* TiC/Zn0.67Mg0.33O/TiC stack in short circuit ((0001)-oriented wurtzite film, Ti-terminated (111) electrodes), 8 cation planes thick, ordered alloy with zigzag chains of the rarer cation, rock-salt TiC strained to fit the film, single domain, at the interface that the polarization points away from: r2SCAN+rVV10 (remark: not checked against measurements; the electrode is strained by up to 6.1%; an interface reacted) interlayer spacing between the last cation layer of the film and the first electrode layer 2.65 angstrom, electrode rumpling (first atomic layer) 0.00 angstrom, Q_Bader/A of the electrode's nearer half 4.79 e/nm², mean Bader charge on the outermost oxygen atoms of the film -1.41 e, greatest out-of-plane protrusion of the film's O atoms past its interfacial cation layer 0.68 angstrom
* a shorted capacitor of wurtzite Al0.67Sc0.33N (0001) on Pt(111) and under Au(111), 8 cation planes thick, ordered alloy with zigzag chains of the rarer cation, fcc Pt and fcc Au strained to fit the film, abrupt single-domain model, polarized toward the top interface, at the interface that the polarization points toward: r2SCAN+rVV10 (remark: not checked against measurements) interlayer spacing between the last cation layer of the film and the first electrode layer 2.53 angstrom, electrode rumpling (first atomic layer) 0.16 angstrom, Q_Bader/A of the electrode's nearer half -4.78 e/nm², mean Bader charge on the outermost nitrogen atoms of the film -2.22 e, greatest out-of-plane protrusion of the film's N atoms past its interfacial cation layer -0.50 angstrom